Formula & Space group & Case & Method & Remark & Result \\
\hline
reaction HI* → H* + I* on Si-terminated TaSi2(10-12) precovered with 7.9 Si per nm² & - & 1.53 nm² cell & RPBE//rev-vdW-DF2 & - & transition-state energy relative to the gas-phase reactant 0.24 eV; change in apparent activation energy relative to the clean surface, both measured from the gas phase 0.11 eV \\
monoclinic hafnium(IV) oxide & No. 14 & In–In defect pair (In_Hf–In_Hf), charge 0 & DFT-r2SCAN & such values missed their lab check & initial-state ΔBE(O 1s) vs. defect-free crystal (single atom at r = 5.4 Å from defect center) 0.17 eV; initial-state ΔBE(O 1s) vs. defect-free crystal (single atom at r = 5.7 Å from defect center) 0.20 eV \\